Calculated properties

| Compound | Space group | Theory | Remark | Result | lab value |
|---|---|---|---|---|---|
| LiBiMnBr6 | P-31c, #163 | r²SCAN+U+rVV10 shifted to the HSE06 gap | - | refractive index extrapolated to infinite wavelength 2.13; electronic dielectric constant 4.54; real part of the complex refractive index at 589 nm 2.22; birefringence in the long-wavelength limit 0.049; birefringence at a wavelength of 589 nm 0.058; V-number 16 | - |
| VSe2 | P-6m2 | r²SCAN+rVV10 shifted to the HSE06 gap | - | refractive index extrapolated to infinite wavelength 3.89; electronic dielectric constant 15.1; real part of the complex refractive index at 589 nm 4.12; birefringence in the long-wavelength limit 0.753; birefringence at a wavelength of 589 nm 0.602; lowest photon energy with direct absorption coefficient α_dir ≥ 1 μm⁻¹ 0.89 eV | - |
| Cs2NaSmBr6 | Fm-3m | r²SCAN+rVV10 shifted to the HSE06 gap | 4f levels left out | refractive index extrapolated to infinite wavelength 1.76; electronic dielectric constant 3.09; real part of the complex refractive index at 589 nm 1.79; V-number 32; lowest photon energy with direct absorption coefficient α_dir ≥ 1 μm⁻¹ 5.52 eV; calculated absorption onset relative to the band gap 0.16 eV | - |
| rhombohedral antimony triselenide | - | r²SCAN+rVV10 shifted to the HSE06 gap | - | refractive index extrapolated to infinite wavelength 4.92; electronic dielectric constant 24.2; real part of the complex refractive index at 589 nm 5.51; birefringence in the long-wavelength limit 0.313; birefringence at a wavelength of 589 nm 0.382; lowest photon energy with direct absorption coefficient α_dir ≥ 1 μm⁻¹ 0.72 eV | Sb2Se3 (Sb2S3 type, Pnma): electronic permittivity 15.1 (single crystal, along c, 90 K, infrared reflectivity); Sb2Se3 (amorphous): refractive index 3.66 (at 800 nm, ellipsometry) |
| Fr2HgPo2 | C2/m, #12 | r²SCAN shifted to the HSE06 gap with spin–orbit coupling | - | refractive index extrapolated to infinite wavelength 2.48; electronic dielectric constant 6.16; real part of the complex refractive index at 589 nm 3.25; birefringence in the long-wavelength limit 0.719; birefringence at a wavelength of 589 nm 1.981; lowest photon energy with direct absorption coefficient α_dir ≥ 1 μm⁻¹ 1.45 eV | - |
| Ba2GaAsTe5 | Cmc21 | r²SCAN+rVV10 shifted to the HSE06 gap | - | refractive index extrapolated to infinite wavelength 3.21; electronic dielectric constant 10.3; real part of the complex refractive index at 589 nm 4.14; birefringence in the long-wavelength limit 0.472; birefringence at a wavelength of 589 nm 1.340; lowest photon energy with direct absorption coefficient α_dir ≥ 1 μm⁻¹ 1.53 eV | - |
| V4O3F9 | P1, #1 | r²SCAN+U shifted to the HSE06 gap | - | refractive index extrapolated to infinite wavelength 1.93; electronic dielectric constant 3.71; real part of the complex refractive index at 589 nm 2.08; birefringence in the long-wavelength limit 0.237; birefringence at a wavelength of 589 nm 0.317; lowest photon energy with direct absorption coefficient α_dir ≥ 1 μm⁻¹ 2.63 eV | - |
| C12H10Br2N2 | P21/c | r²SCAN+rVV10 shifted to the HSE06 gap | - | refractive index extrapolated to infinite wavelength 1.89; electronic dielectric constant 3.56; real part of the complex refractive index at 589 nm 1.96; birefringence in the long-wavelength limit 0.294; birefringence at a wavelength of 589 nm 0.353; V-number 17 | - |
| BaAlNpO6 | P312, #149 | r²SCAN shifted to the HSE06 gap with spin–orbit coupling | - | refractive index extrapolated to infinite wavelength 2.00; electronic dielectric constant 4.01; real part of the complex refractive index at 589 nm 2.09; birefringence in the long-wavelength limit 0.123; birefringence at a wavelength of 589 nm 0.151; lowest photon energy with direct absorption coefficient α_dir ≥ 1 μm⁻¹ 2.67 eV | - |
| AuI7 | P-1, #2 | r²SCAN+rVV10 shifted to the HSE06 gap | - | refractive index extrapolated to infinite wavelength 3.18; electronic dielectric constant 10.1; real part of the complex refractive index at 589 nm 2.87; birefringence in the long-wavelength limit 1.204; birefringence at a wavelength of 589 nm 2.216; lowest photon energy with direct absorption coefficient α_dir ≥ 1 μm⁻¹ 1.09 eV | - |
| BaBr4 | P-1, #2 | r²SCAN+rVV10 shifted to the HSE06 gap | - | refractive index extrapolated to infinite wavelength 2.19; electronic dielectric constant 4.79; real part of the complex refractive index at 589 nm 2.38; birefringence in the long-wavelength limit 1.016; birefringence at a wavelength of 589 nm 1.382; lowest photon energy with direct absorption coefficient α_dir ≥ 1 μm⁻¹ 3.16 eV | - |
| Al2B12H12 | Fm-3, #202 | r²SCAN shifted to the HSE06 gap | - | refractive index extrapolated to infinite wavelength 1.98; electronic dielectric constant 3.92; real part of the complex refractive index at 589 nm 2.06; V-number 18; lowest photon energy with direct absorption coefficient α_dir ≥ 1 μm⁻¹ 4.36 eV; calculated absorption onset relative to the band gap 0.23 eV | - |
| Rb3Ce2ScSe6 | C2/m, #12 | r²SCAN+rVV10 shifted to the HSE06 gap | - | refractive index extrapolated to infinite wavelength 2.09; electronic dielectric constant 4.36; real part of the complex refractive index at 589 nm 2.16; birefringence in the long-wavelength limit 0.100; birefringence at a wavelength of 589 nm 0.118; V-number 22 | - |
| SrCl2F8 | I422, #97 | r²SCAN shifted to the HSE06 gap | - | refractive index extrapolated to infinite wavelength 1.66; electronic dielectric constant 2.76; real part of the complex refractive index at 589 nm 1.69; birefringence in the long-wavelength limit 0.204; birefringence at a wavelength of 589 nm 0.219; V-number 32 | - |
| NaPb | I41/acd, #142 | r²SCAN shifted to the HSE06 gap with spin–orbit coupling | - | refractive index extrapolated to infinite wavelength 5.57; electronic dielectric constant 31.0; real part of the complex refractive index at 589 nm 2.84; birefringence in the long-wavelength limit 0.366; birefringence at a wavelength of 589 nm 0.379; lowest photon energy with direct absorption coefficient α_dir ≥ 1 μm⁻¹ 0.49 eV | - |
| C16H11CdIN2O | P-1, #2 | r²SCAN+rVV10 shifted to the HSE06 gap | - | refractive index extrapolated to infinite wavelength 1.99; electronic dielectric constant 3.96; real part of the complex refractive index at 589 nm 2.21; birefringence in the long-wavelength limit 0.645; birefringence at a wavelength of 589 nm 1.011; lowest photon energy with direct absorption coefficient α_dir ≥ 1 μm⁻¹ 2.43 eV | - |
| CuCd2V2O8 | P-1, #2 | r²SCAN shifted to the HSE06 gap | - | refractive index extrapolated to infinite wavelength 2.04; electronic dielectric constant 4.15; real part of the complex refractive index at 589 nm 2.10; birefringence in the long-wavelength limit 0.138; birefringence at a wavelength of 589 nm 0.167; V-number 24 | - |
| GdTm(PO4)2 | I-4m2, #119 | r²SCAN shifted to the HSE06 gap | - | refractive index extrapolated to infinite wavelength 1.70; electronic dielectric constant 2.87; real part of the complex refractive index at 589 nm 1.71; birefringence in the long-wavelength limit 0.065; birefringence at a wavelength of 589 nm 0.066; V-number 91 | - |
| Zr2SeS3 | Pmn21, #31 | r²SCAN+rVV10 shifted to the HSE06 gap | - | refractive index extrapolated to infinite wavelength 2.94; electronic dielectric constant 8.66; real part of the complex refractive index at 589 nm 3.74; birefringence in the long-wavelength limit 0.499; birefringence at a wavelength of 589 nm 1.097; lowest photon energy with direct absorption coefficient α_dir ≥ 1 μm⁻¹ 2.09 eV | - |
| C8H7N3O3 | Cc | r²SCAN+rVV10 shifted to the HSE06 gap | - | refractive index extrapolated to infinite wavelength 1.96; electronic dielectric constant 3.84; real part of the complex refractive index at 589 nm 2.14; birefringence in the long-wavelength limit 0.315; birefringence at a wavelength of 589 nm 0.423; V-number 5.2 | - |
| C17H13ClO2 | P21, #4 | r²SCAN+rVV10 shifted to the HSE06 gap | - | refractive index extrapolated to infinite wavelength 1.79; electronic dielectric constant 3.21; real part of the complex refractive index at 589 nm 1.84; birefringence in the long-wavelength limit 0.186; birefringence at a wavelength of 589 nm 0.218; V-number 20 | - |
| Sr3BiP | P21/c | r²SCAN shifted to the HSE06 gap with spin–orbit coupling | - | refractive index extrapolated to infinite wavelength 3.07; electronic dielectric constant 9.40; real part of the complex refractive index at 589 nm 3.29; birefringence in the long-wavelength limit 0.073; birefringence at a wavelength of 589 nm 0.492; lowest photon energy with direct absorption coefficient α_dir ≥ 1 μm⁻¹ 1.06 eV | - |
| SrMg14NiO16 | P4/mmm, #123 | r²SCAN+U shifted to the HSE06 gap | - | refractive index extrapolated to infinite wavelength 1.72; electronic dielectric constant 2.97; real part of the complex refractive index at 589 nm 1.74; birefringence in the long-wavelength limit 0.018; birefringence at a wavelength of 589 nm 0.021; V-number 58 | - |
| LiPbAcS3 | P21/m, #11 | r²SCAN+rVV10 shifted to the HSE06 gap | - | refractive index extrapolated to infinite wavelength 2.54; electronic dielectric constant 6.46; real part of the complex refractive index at 589 nm 2.72; birefringence in the long-wavelength limit 0.022; birefringence at a wavelength of 589 nm 0.018; V-number 11 | - |